Formula  Space group  System  Theory  Remark  ⁷⁵As isotropic hyperfine coupling constant a<sub>iso</sub> [MHz]  b(⁷⁵As) (anisotropic hf term, A∥ = a + 2b) [MHz]
zincblende gallium arsenide  F-43m  Au substituting for Ga (AuGa), charge 0, spin 1, about C3v symmetry, nucleus: As with 4 Ga at 2.45 to 2.47 Å, 6.19 Å from the atom with the most spin, mean of 6 alike  PBEsol on HSE06 geometries  the ground state is unsure; sensitive to the k-mesh; the isotropic part lacks core polarization; in a test radical the isotropic part was over 25% off the all-electron value  10.2  7.71